α-cristobalite SiO2(101) surface with a single-silanol density of 4.9 nm⁻², reaction O-AlMe2* + H2O → O-AlMe(OH)* + CH4 (co-reactant's ligand exchange; following O-H* + AlMe3 → O-AlMe2* + CH4; the grafted Al is bonded to one O and one OH of the surface), 1.63 nm² supercell by ωB97M-V//r2SCAN+rVV10 (remark: not checked against measurements; includes a rearrangement after desorption) → energy required to desorb the gaseous product -0.35 eV